Calculated properties

compound & case & method & remark & barrier to permeation (highest point of the easiest path through the glass, relative to the free gas) [eV] & barrier to diffusion (highest point of the easiest path through the glass, relative to the lowest site) [eV] \\
\hline
amorphous SiO2 (low density) & one CH4 molecule, at one cell's bottleneck, in a ring of 8 Si and 8 O atoms, centred 2.62 Å from the nearest atom of the undisturbed glass, closest contact H to O 2.31 Å & rev-vdW-DF2 on r2SCAN+rVV10 geometries & not checked against measurements; the glass is a bond-switching model & 0.19 & 0.52 \\